compound & symmetry & functional & remark & formation energy [eV atom⁻¹] \\
\hline
TaPd2 & Immm & rev-vdW-DF2 & doubtful: it includes the strain energy of another functional's geometry & -0.5 \\